Calculated properties

According to GGA-PBEsol, delafossite CuInO2 (space group R-3m) (-0.5% biaxial strain in the (10-10) plane) (remark: doubtful) has a hole eff. mass (directional harmonic avg.) of 3.087 m0.